Simulation summary

| crystal | space group | system | theory | remark | result |
|---|---|---|---|---|---|
| α-cristobalite SiO2(101) with 4.9 single silanols per nm² | - | band of the bend of OH bonded to Si (mixed with the Si-O stretch of OH bonded to Si; 2 modes per cell) at the reacting site before the step O-SiMe3* + GaMe3 → O-GaMe2* + SiMe4 (earlier: SiMe3(NMe2) binds at O-H and loses NMe2 as HNMe2), 1.6 nm² cell | r²SCAN+rVV10 | not checked against measurements | infrared band strength per cell for out-of-plane polarisation 240 km/mol |
| 2H-tungsten(IV) selenide | No. 194 | O_Se-V_W, 2H polytype, at the measured lattice, charge -3, Cs symmetry, atom: the defect's O, with 2 W as neighbours | r2SCAN | - | highest single-atom vibrational wavenumber with all other atoms frozen 586 cm^-1; second-highest vibrational wavenumber from the single-atom partial Hessian (all other atoms frozen) 458 cm^-1; lowest vibrational wavenumber from the single-atom partial Hessian (all other atoms frozen) 311 cm^-1 |